Formula & Space group & Case & Method & Remark & Result \\
\hline
Ta2Nb2CN & P-3m1 & - & r²SCAN & - & density ρ 11.57 g/cm3; mean nearest-neighbour distance 2.181 angstrom; lattice constant a 3.117 angstrom; length of lattice vector c 9.791 angstrom; mean bond length between the Nb site and its 3 nearest neighbours 2.173 angstrom \\
MgIn2P2 & P63/mmc & - & SCAN+rVV10 & - & density of states N(E) averaged over approximately E$_F$ ± 0.2 eV 0.041 states/eV per atom \\
Au$_2$AgAl & P4/mmm & - & r²SCAN & - & out-of-plane (c-axis) ρλ product 12.88 10⁻¹⁶ Ω m² \\
VPd$_2$ & Immm & -2.4% [001] uniaxial strain, lateral dimensions fixed & PET-MAD-S 1.6 (machine-learned potential) & without LO-TO splitting & top zone-centre optical mode 242 cm^-1 \\
ordered CdS$_{0.5}$Se$_{0.5}$ & R3m & +3% biaxial strain parallel to (0001), zero out-of-plane strain & HSEsol & - & computed lowest direct band-gap energy E$_{dir}$ 1.394 eV \\
Au$_3$SnBiSb & Cmcm & - & r²SCAN+SOC & - & cell volume per atom 23.9 A^3/atom \\
CsZnBiF$_6$ & P312 & (10$\bar{1}$0) plane strained biaxially by -1.5% & G0W0+BSE & - & E$_b$^exc of the direct-exciton ground state 1.803 eV; lowest bright exciton energy 6.302 eV; index of refraction at 589 nm (excitons included) 1.535 \\
Fr$_3$CsPt$_2$H$_4$ & Amm2 & (100) plane strained biaxially by +1.5% & GGA-PBEsol & without LO-TO splitting & top zone-centre optical mode 1959 cm^-1 \\
SrSc$_2$O$_4$ (strontium scandate) & P2$_1$/m & - & GGA-PBEsol & - & Debye temperature from elastic constants 520.7 K \\
VWS₄ & Amm2 & - & vdW-DF-cx & - & net magnetization 0.07 μB/atom \\
MoBr$_3$ (molybdenum(III) bromide) & C2/m & at the lattice parameters of MoCl$_3$ & r²SCAN+rVV10 & - & maximum phonon frequency at Γ (simulation cell) 324.1 cm^-1; max. atomic spin moment m$_s$ 1.740 μB \\
Pt$_3$P$_2$ & P$\bar{4}$m2 & at the lattice parameters of Rh$_3$P$_2$ & r²SCAN & - & out-of-plane (c-axis) ρλ product 15.74 10⁻¹⁶ Ω m² \\